Computed values

DFT (r2SCAN) predicts that Au1 Y6 Zn5 in Cmmm has a reflectivity (450 nm) of 47 %, a reflectivity (550 nm) of 48 %, a reflectivity (633 nm) of 49 % and a reflectivity (650 nm) of 49 %.
DFT (r2SCAN) predicts that Ag3 Au2 Zn3 in Pmmm has a reflectivity (450 nm) of 76 %, a reflectivity (550 nm) of 72 %, a reflectivity (633 nm) of 80 % and a reflectivity (650 nm) of 83 %.
DFT (r2SCAN) predicts that Ca1 La1 Sn6 in P4/mmm has a reflectivity (450 nm) of 70 %, a reflectivity (550 nm) of 77 %, a reflectivity (633 nm) of 79 % and a reflectivity (650 nm) of 79 %.
DFT (r2SCAN) gives Al1 La1 Pt4 Sc2 in R-3m a reflectivity (450 nm) of 41 %, a reflectivity (550 nm) of 65 %, a reflectivity (633 nm) of 68 % and a reflectivity (650 nm) of 67 %.
DFT (r2SCAN) gives TiGa3 in I4/mmm a reflectivity (450 nm) of 58 %, a reflectivity (550 nm) of 58 %, a reflectivity (633 nm) of 56 % and a reflectivity (650 nm) of 56 %.
DFT (r2SCAN) predicts that Hf1 Pd1 Pt1 Rh1 in Pmmm has a reflectivity (450 nm) of 60 %, a reflectivity (550 nm) of 53 %, a reflectivity (633 nm) of 52 % and a reflectivity (650 nm) of 51 %.
DFT (r2SCAN) gives Cu1 In1 Ti1 in P6_3/mmc a reflectivity (450 nm) of 41 %, a reflectivity (550 nm) of 48 %, a reflectivity (633 nm) of 51 % and a reflectivity (650 nm) of 51 %.
DFT (r2SCAN) predicts that Ca1 Li2 in Fd-3m has a reflectivity (450 nm) of 83 %, a reflectivity (550 nm) of 88 %, a reflectivity (633 nm) of 89 % and a reflectivity (650 nm) of 89 %.